DFT results

Crystal & Space group & Case & Functional & Remark & Result \\
\hline
MgZrRu4 & F-43m & on the lattice of MgZrCo4 & DFT-PBEsol & without LO-TO splitting & maximum zone-center phonon frequency (no LO-TO splitting) 488 cm⁻¹ \\
BaAuP & P63/mmc & - & hybrid DFT (HSE06) & - & V/N 25.7 Å³ per atom \\
LaNiO2 & P4/mmm & - & DFT (LDA) & without LO-TO splitting & maximum zone-center phonon frequency (no LO-TO splitting) 560 cm⁻¹ \\
Ni$_3$Si & Pm$\bar{3}$m & +2.25% shear strain between [110] and [001] & HSE12s & - & DOS within ~0.2 eV of E$_F$ 0.368 states/eV per atom; mean Fermi velocity ⟨v$_F$⟩ 2.028 10⁵ m/s; strain-induced change in total energy 2.162 meV per atom; τ 2.967 GPa \\
cubic Heusler GaMn$_3$ & - & - & r²SCAN-L & not the ground state & ΔE$_f$ -0.07 eV/atom \\
Cu$_2$LaMg & Fm$\bar{3}$m & +3.6% biaxial strain in the (111) plane, other dimensions held & r²SCAN-L & doubtful & strain-induced change in total energy 14.50 meV per atom \\
CuLaP & P6$_3$/mmc & - & SevenNet-0 (machine-learned potential) & - & lowest optical phonon frequency at Γ (imaginary shown as negative) 51.16 cm⁻¹ \\
β-SeO$_2$ & - & +1.6% biaxial strain in the (001) plane & DFT (LDA) & - & calculated electronic band gap 3.35 eV \\